Calculated properties

Calculations on AgMg2GaTe4 in I-42m with optPBE-vdW yield a hole mass (harmonic mean over directions) of 0.307 m_e.
Calculations on HgMgTe₂ in No. 156 with GGA-PBEsol (remark: doubtful: the gap is so narrow that the bands may be inverted) yield a hole mass (harmonic mean over directions) of 0.112 m_e.